* RbUF₆ (space group R3̄): HSE06 atomic volume 19.1 A^3/atom